Computed values

tetragonal Al3Ba2Ga4Mg (P-4m2, No. 115), neutral Ba-site vacancy, 30-atom cell; HSE06; DOS within ~0.4 eV of EF: 0.309 states/eV per atom
tetragonal RhTa4V3 (P4/mmm, No. 123); optB88-vdW; DOS within ~0.4 eV of EF: 1.119 states/eV per atom
trigonal HfSe3TaTe (P3m1, No. 156); r2SCAN+D3(BJ); DOS within ~0.4 eV of EF: 0.354 states/eV per atom
1T-zirconium(IV) telluride; optB88-vdW; DOS within ~0.4 eV of EF: 0.326 states/eV per atom
GaAl6P3As4 (P-1); GGA-PBEsol; DOS within ~0.4 eV of EF: 0.362 states/eV per atom
tetragonal Nb5Ta2Ti (I4/mmm, No. 139); HSE06; DOS within ~0.4 eV of EF: 1.261 states/eV per atom
monoclinic InLa8Mg2 (C2/m, No. 12); GGA-PBEsol; DOS within ~0.4 eV of EF: 1.173 states/eV per atom; GH: 14.62 GPa; Hill Young's modulus EH: 38.44 GPa; isotropic Poisson ratio (VRH): 0.314; polycrystalline longitudinal sound velocity: 3.003 km/s; polycrystalline shear wave velocity: 1.563 km/s
cubic GaNiPdSc (F-43m, No. 216); HSE06; DOS within ~0.4 eV of EF: 0.428 states/eV per atom